DFT results

r2SCAN predicts that a neutral Zr vacancy in intermetallic ZrNi$_{4}$Zn (F-43m) (24-atom cell, μ$_{i}$ = μ$_{i}$(pure element)) (remark: doubtful: it includes the strain energy of another functional's geometry) has a formation enthalpy of 3.9 eV.
PET-OMAD-S (machine-learned potential) gives the (11-20) surface of CsSbF6 (R-3) (12.2 Å film) a surface energy σ of 0.1 J/m².
HSE06@PBE predicts that an ordered GaP$_{0.8}$As$_{0.2}$(010) slab (Cm) (film 7.8 angstroms in thickness) has a computed band-gap energy of 1.9 eV. Experiment gives bulk GaP0.8As0.2 (alloy, F-43m) a band gap of 2.06 eV (polycrystal, indirect, photovoltaic and luminescence).
PBE gives a CoGeNiSi(010) slab (P2$_{1}$/m) (film 8.1 angstroms in thickness) a work function φ of 4.3 eV.
PBE+D3(BJ) predicts that ordered SnTe$_{0.5}$SSe$_{0.5}$ (Cm) (remark: doubtful) has a density of states within about 0.2 eV of the Fermi energy of 0.108 states/eV per atom.
PBE+U gives a (0001)-oriented surface of geikielite (magnesium titanate) (R-3) (film 18.5 angstroms in thickness) a computed smallest valence-to-conduction band gap at the same k-point of 4.093 eV. In experiments on bulk MgTiO3 (R-3), the band gap is 3.7 eV (298 K).
PBEsol predicts that a C$_{3}$Ge$_{4}$Si(11-20) slab (P3m1) (film 8.4 angstroms in thickness) (remark: doubtful: it includes the strain energy of another functional's geometry) has a surface energy σ of 0.9 J/m².
MACE-MPA-0 (machine-learned potential) predicts that a MnP-type nickel monosilicide(100) slab (film 12.7 angstroms in thickness) has a surface energy σ of 2.0 J/m².
r2SCAN gives an AuCu3-type Sn$_{3}$Y(111) slab (Pm-3m) (film 10.7 angstroms in thickness) a surface energy σ of 0.4 J/m².
LDA predicts that scandium yttrium gallium nitride (Sc$_{6}$YGaN$_{8}$) (P-1) (remark: doubtful: it includes the strain energy of another functional's geometry) has a formation energy from the elements of -2.2 eV per atom.
SevenNet-l3i5 (machine-learned potential) predicts that the (110) surface of TiVMnFe (P4mm) (6.1 Å film) has a surface energy σ of 2.2 J/m².
PBEsol predicts that a GeSi$_{3}$Sn$_{2}$(100) slab (I-4m2) (6.2 Å film with H-terminated surfaces) has an ionization energy of 4.6 eV.
LDA predicts that a 2D slab of magnesium lead oxide (MgPbO$_{2}$) (P4mm) (2L) (remark: doubtful) has a CBM depth below vacuum of 3.0 eV.
r2SCAN predicts that MgAgAs-type LuNiSb has a computed maximum gap around the Fermi energy of 0.298 eV and a computed energy gap between occupied and unoccupied states of 0.298 eV.
LDA gives the (11-20) surface of KNaI2 (R-3m) (7.1 Å film) an ionization energy of 5.1 eV.
WC gives an AsPSnZn(010) slab (Cc) (film 8.1 angstroms in thickness) an ionization energy of 5.0 eV.